{"compound": "sapphire (aluminum oxide)", "system": "vanadium on the Al site, lowest formation energy configuration for each q", "method": "HSE", "remark": "the supercell may bias an open shell's anisotropy; not checked against measurements", "CTL (0/-1) referenced to the valence band edge, cell volume changed hydrostatically by -1.5% [eV]": 5.176, "CTL (0/-1) referenced to the valence band edge, cell volume changed hydrostatically by +1.5% [eV]": 5.038, "defect level E(0/-1) − Ev, (001) biaxial strain of -2% [eV]": 5.195, "defect level E(0/-1) − Ev, (001) biaxial strain of +2% [eV]": 4.785, "CTL (0/-1) from the valence band edge at -1% strain, [100] uniaxial loading, most favourable orientation [eV]": 5.123, "CTL (0/-1) from the valence band edge at +1% strain, [100] uniaxial loading, most favourable orientation [eV]": 5.051}
{"compound": "w-aluminum nitride", "system": "nearest-neighbor Sc_{Al}–B_{Al} pair, lowest formation energy configuration for each q", "method": "HSE", "remark": "its two charges lie on unlike sites or axes; not checked against measurements", "CTL (+1/0) referenced to the valence band edge, cell volume changed hydrostatically by -1.5% [eV]": 0.700, "CTL (+1/0) referenced to the valence band edge, cell volume changed hydrostatically by +1.5% [eV]": 0.944, "defect level E(+1/0) − Ev, (001) biaxial strain of -2% [eV]": 0.751, "defect level E(+1/0) − Ev, (001) biaxial strain of +2% [eV]": 0.910, "CTL (+1/0) from the valence band edge at -1% strain, [100] uniaxial loading, most favourable orientation [eV]": 0.872, "CTL (+1/0) from the valence band edge at +1% strain, [100] uniaxial loading, most favourable orientation [eV]": 0.856}
{"compound": "4H-SiC", "space_group": "P63mc", "system": "C on Si's site next to Mg on Si's site, in its lowest form at each charge", "method": "HSE", "remark": "the spin is unsure; its two charges lie on unlike sites or axes; not checked against measurements", "CTL (0/-1) referenced to the valence band edge, cell volume changed hydrostatically by -1.5% [eV]": 0.679, "CTL (0/-1) referenced to the valence band edge, cell volume changed hydrostatically by +1.5% [eV]": 0.906, "defect level E(0/-1) − Ev, (001) biaxial strain of -2% [eV]": 0.414, "defect level E(0/-1) − Ev, (001) biaxial strain of +2% [eV]": 1.067, "CTL (0/-1) from the valence band edge at -1% strain, [100] uniaxial loading, most favourable orientation [eV]": 0.744, "CTL (0/-1) from the valence band edge at +1% strain, [100] uniaxial loading, most favourable orientation [eV]": 0.867}